## Hf1 Nb1 Pd1 (P4/nmm), (100) surface plane, 5.1 Å thin film
LDA results
remark: doubtful: it includes the strain energy of another functional's geometry
surface energy: 2.6 J/m^2

## La2TaIr3Si4 (P-4m2), W substituting for Ta, 1 in 4
optB86b-vdW results
remark: doubtful: it includes the strain energy of another functional's geometry
energy of substitution: 0.8 eV

## ordered Cd0.5Hg0.5S (I-42d)
LDA results
remark: doubtful: the gap is so narrow that the bands may be crossed or inverted
calculated minimum direct band gap: 0.061 eV

## Sr1 Zn1 (Pnma)
r²SCAN results
density of states N(E) averaged over approximately EF ± 0.2 eV: 0.805 states/eV per atom

## Ga6 Se1 Te5 (Cm), 2D sheet, 2-layer slab
r²SCAN+D3(BJ) results
remark: doubtful
electron affinity χ: 3.5 eV

## B2 Nb3 (P4/mbm), (101) surface plane, 4.3 Å thin film
r²SCAN+SOC results
remark: doubtful: it includes the strain energy of another functional's geometry
surface energy: 3.4 J/m^2

## Ge1 In2 S1 Te2 (I4mm), (110) surface plane, 5.9 Å thin film
r²SCAN+SOC results
remark: doubtful: it includes the strain energy of another functional's geometry
surface energy: 0.1 J/m^2

## Pd2AgAuZn (Cmcm)
r²SCAN+SOC results
average volume per atom: 15 Å3/atom

## B8 Cr1 W5 (C2)
BEEF-vdW results
remark: doubtful: it includes the strain energy of another functional's geometry
formation energy from the elements: -0.3 eV atom⁻¹

## Nb4 W3 (P1), neutral tungsten on the niobium site (site 2 of 4), W-rich limit, 35-atom supercell
PBEsol results
remark: doubtful: it relaxed to a cell whose proportions differ from the given one's by over 8%
formation enthalpy: -0.2 eV

## RhPt4Al5 (P4/m)
MACE-MPA-0 (machine-learned potential) results
remark: doubtful: it relaxed to a cell whose proportions differ from the given one's by over 8%
lowest optical-branch frequency at the BZ center (negative for an imaginary mode): 51.43 cm-1

## Ag1 Cd2 Ga1 S4 (I-42m), (100) surface plane, 5.7 Å thin film
HSE12 results
calculated minimum direct band gap: 2.884 eV
measured: bulk Ag1 Cd2 Ga1 S4 (orthorhombic, Pmn21): optical gap = 2.15 eV (300 K)

## CePt (Cmcm), (110) surface, 3.6 Å film
PBEsol results
work function Φ: 2.4 eV

## As1 Ba2 Ge1 Pd6 (R-3m)
SevenNet-0 (machine-learned potential) results
average volume per atom: 23 Å3/atom

## Au8 Sn1 (I4/mmm), (001) surface plane, 6.1 Å thin film
HSE12 results
calculated band gap Eg: 0.0 eV

## LaZnSi (I41md), (110) surface, 7.5 Å film
r²SCAN+SOC results
density of states N(E) averaged over approximately EF ± 0.2 eV: 0.540 states/eV per atom